Computed values

Calculations on ordered Sn0.5Si0.5O2 in Cmmm with LAK (remark: doubtful: it includes the strain energy of another functional's geometry) yield a formation energy from the elements of -2.30 eV per atom.

With BLYP, we obtain for cubic double perovskite barium magnesium tungstate a G_Hill of 65.40 GPa, an E_VRH of 164.6 GPa, a C11 of 170.0 GPa, a C12 of 85.42 GPa and a C44 of 87.59 GPa.

Calculations on Ca2MgO8P2 in R-3m with LDA (remark: doubtful: it includes the strain energy of another functional's geometry) yield a formation energy from the elements of -3.09 eV per atom.

Calculations on the (11-20) surface of CaMgTe2 in P3m1 (4.7 Å film) with PBEsol yield an E_surf of 0.17 J m⁻².